Computed values

Hf4C3 (space group R-3m), (10-11) surface, film 11.3 angstroms in thickness | r2SCAN | calculated electronic band gap: 0.00 eV
Ba2SnBiO6 (space group Fm-3m), Pb(Bi), substituted fraction x = 1/4 | r2SCAN | a-axis lattice constant: 8.491 angstrom | average nearest-neighbor distance at the 6-coordinate dopant site: 2.174 angstrom | relative change in mean atomic volume: -0.780 %
Be2Ru (space group P63/mmc), (10-10) surface, film 7.5 angstroms in thickness | LDA (remark: doubtful: it includes the strain energy of another functional's geometry) | surface energy σ: 3.45 J/m^2
MgAg2GeTe4 (space group I-42m), (1 0 0) surface, film 6.3 angstroms in thickness | HSE06 | ionization potential (IP): 5.94 eV
Sr2SnGe2 (space group P4/mbm), neutral V(Ge), 30-atom supercell, referenced to the pure elements | BEEF-vdW (remark: doubtful: it includes the strain energy of another functional's geometry) | energy of formation: 0.64 eV
YVGe (space group P4/nmm), (100) surface, 3.9 Å film | r2SCAN (remark: doubtful) | mean density of states in a window of roughly ±0.2 eV centred on E_F: 0.583 states/eV per atom | maximum site-projected spin moment: 0.923 μB
Mg4IrPtIn2 (space group P-6m2), (11-20) surface, film 9.2 angstroms in thickness | PBEsol | workfunction: 4.23 eV
In5GaAs4Sb2 (space group P3m1), Ge(As) (site 1 of 4), substituted fraction x = 1/12 | LDA (remark: doubtful: it includes the strain energy of another functional's geometry) | substitutional energy: 0.96 eV